Crystal	Symmetry	System	Theory	Remark	Net spin moment of the cell [μB]	Largest spin moment on one atom [μB]
triclinic K<sub>5</sub>Te<sub>3</sub>	P-1	Bi<sub>Te</sub> (10-fold site), 1 out of 12	PBE	doubtful: the moment doesn't fit the electron count, so bands are partly filled on this k-mesh	2	0.889
trigonal ZnSiN<sub>2</sub> (zinc silicon nitride)	P3m1	Cu<sub>Zn</sub>, 1 out of 9	PBE	-	0.997	0.316
Mg2ZnO3	P-3m1	neutral Mg vacancy (site 1 of 2), 48-atom cell	PBE+D3	doubtful: the moment doesn't fit the electron count, so bands are partly filled on this k-mesh	0.611	0.169
rhombohedral ScBi<sub>2</sub>FeO<sub>6</sub>	R3	neutral V<sub>Bi</sub> (site 2 of 2), supercell of 30 atoms	PBE	-	12	3.890